| Formula | System | Functional | Result |
|---|---|---|---|
| gaseous GaCl2(OPh)⁻ | doublet, anion of: dichloro(phenoxo)gallium | ωB97X-D3(BJ) | central atom–ligand distance d(Ga–Cl) 2.252 Å; Ga–O distance 1.879 Å; angle Cl-Ga-Cl 108 deg; θ(Cl–Ga–O) 107 deg |
| gaseous GaClI⁻ | singlet, anion of: chloroiodogallium | ωB97X-D3(BJ) | Ga–Cl distance 2.342 Å; Ga–I distance 2.748 Å; θ(Cl–Ga–I) 99 deg |
| gaseous GaCl2(NEt2) | name: dichloro(diethylamido)gallium | ωB97X-D3(BJ) | central atom–ligand distance d(Ga–Cl) 2.125 Å; Ga–N distance 1.792 Å; angle Cl-Ga-Cl 119 deg; θ(Cl–Ga–N) 121 deg |
| gaseous GaCl2(NC4H8) | name: dichloro(pyrrolidino)gallium | ωB97X-D3(BJ) | central atom–ligand distance d(Ga–Cl) 2.124 Å; Ga–N distance 1.787 Å; angle Cl-Ga-Cl 119 deg; θ(Cl–Ga–N) 121 deg |
| gaseous GaCl3(NMe3) | name: trichloro(trimethylamine)gallium | ωB97X-D3(BJ) | central atom–ligand distance d(Ga–Cl) 2.158 Å; Ga–N distance 2.048 Å; angle Cl-Ga-Cl 115 deg; θ(Cl–Ga–N) 103 deg |
| gaseous GaClBr⁻ | singlet, anion of: bromochlorogallium | ωB97X-D3(BJ) | Ga–Cl distance 2.351 Å; Ga–Br distance 2.535 Å; θ(Br–Ga–Cl) 98 deg |
| gaseous GaCl2(PH3)⁺ | singlet, cation of: dichloro(phosphine)gallium | ωB97X-D3(BJ) | central atom–ligand distance d(Ga–Cl) 2.072 Å; Ga–P distance 2.397 Å; angle Cl-Ga-Cl 136 deg; smallest Cl–Ga–P bond angle 111 deg; maximum Cl–Ga–P valence angle 112 deg |
| gaseous GaCl(NMe3) | name: chloro(trimethylamine)gallium | ωB97X-D3(BJ) | Ga–Cl distance 2.268 Å; Ga–N distance 2.480 Å; θ(Cl–Ga–N) 89 deg |
| gaseous GaCl⁺ | doublet, cation of: gallium monochloride | ωB97X-D3(BJ) | Ga–Cl distance 2.081 Å |
| gaseous [GaCl2(OH)]2 | - | PBE0-D3(BJ) | Ga-Cl bond length (central atom to ligand) 2.117 Å; Ga-O bond length (central atom to ligand) 1.922 Å; intrinsic atomic orbital (IAO) charge of the central Ga atom 0.97 e; q(Ga) of the central atom from Bader analysis 1.79 e; M···M distance (M = central atom) 2.899 Å |
| gaseous GaCl2(OPh) | - | PBE0-D3(BJ) | Ga-Cl bond length (central atom to ligand) 2.099 Å; Ga-O bond length (central atom to ligand) 1.763 Å; intrinsic atomic orbital (IAO) charge of the central Ga atom 0.99 e; q(Ga) of the central atom from Bader analysis 1.71 e |